Calculated properties

TM gives TiAl3-type VPt3 (AFM stacking of FM (001) layers) (remark: doubtful: it includes the strain energy of another functional's geometry) an energy relative to the ferromagnetically initialized configuration of 2.26 meV per V atom. DFT (PBEsol) predicts that Gd3HfO [P-4m2] has a formation enthalpy of -1.11 eV per atom. TPSS gives Ge3SnHf2O9 [#123] (under 1.5 GPa) a hole effective mass (harmonic mean over directions) of 1.645 m₀. hybrid DFT (HSE06) predicts that Co6NiTa2V2 [#156] (ε_biax = -1.5% in the (0001) plane) has a calculated E_gap of 0.00 eV. SCAN predicts that Ga3O [#182] has a DOS near EF (about ±0.2 eV) of 0.167 states/eV per atom. PET-OMat-S (machine-learned potential) predicts that HfZrW2Si4 [#47] (remark: without LO-TO splitting) has a maximum zone-center phonon frequency (no LO-TO splitting) of 414 1/cm. WC predicts that Ta4N5 [I4/m] has a DOS near EF (about ±0.2 eV) of 0.178 states/eV per atom. DFT (PBEsol) predicts that VTe [#63] (ε_biax = -1% in the (001) plane) has a lattice parameter along the a axis of 4.149 Å, a cell length b of 7.116 Å, a c-axis lattice parameter of 5.585 Å, a volumetric mass density of 7.193 g/cm³, a mean NN distance of 2.762 Å and a lattice strain perpendicular to the (001) planes of 1.839 %. MACE-MPA-0 (machine-learned potential) gives PuIr3B2 [#191] (under biaxial strain of +2.4% in the (0001) plane, other dimensions fixed) (remark: without LO-TO splitting) a maximum zone-center phonon frequency (no LO-TO splitting) of 598 1/cm. DFT (PBEsol) predicts that CuFe2Si [#225] has a wavenumber of the lowest-lying optical phonon at the Brillouin zone centre (negative if imaginary) of 235.8 1/cm. DFT (r2SCAN) predicts that BaMoS4 [#88] (ε_biax = +0.8% in the (001) plane) has a calculated minimum direct band gap of 1.406 eV. DFT (PBEsol) gives Zr2PbC [#194] a formation enthalpy of -0.77 eV per atom. hybrid DFT (HSE06) predicts that C2P2Te3 [#62] has a calculated E_gap of 0.59 eV. rMS-RPBEl predicts that Ti4Ga2GeC [#164] (remark: doubtful: it includes the strain energy of another functional's geometry) has a formation enthalpy of -0.58 eV per atom. rev-vdW-DF2 gives AgF3 [C2/m] (remark: doubtful: a missing or small moment may come from starting with too little spin, or none) a DOS near EF (about ±0.2 eV) of 0.648 states/eV per atom. MACE-MPA-0 (machine-learned potential) gives Ba2Lu2O5 [#46] (ε_biax = -0.75% in the (100) plane) a strain energy of 0.876 meV per atom and a mean in-plane normal stress in the tension-positive convention of -1.038 GPa.